First-principles data

A rhodium-on-hafnium substitution (Rh<sub>Hf</sub>) in ordered Hf<sub>0.5</sub>Zr<sub>0.5</sub>O<sub>2</sub> in P-1, No. 2 (an ordered alloy) was studied in DD-RSH-CAM (remark: this charge state isn't settled), where its nearest-neighbour Rh–O distance, charge state 0 equals 1.90 Å, its off-center distance of the Rh dopant, charge state 0 equals 0.25 Å, its nearest-neighbour Rh–O distance, charge state -1 equals 1.95 Å, its off-center distance of the Rh dopant, charge state -1 equals 0.30 Å, its nearest-neighbour Rh–O distance, charge state -2 equals 2.00 Å and its off-center distance of the Rh dopant, charge state -2 equals 0.32 Å.